MS1 run on BrClH2O2PbSr [P3m1, No. 156], +0.8% uniaxial strain along [11-20] finished: volume = 20 A^3/atom
GGA-PBEsol run on tetragonal caesium tin bromide finished: volume = 38 A^3/atom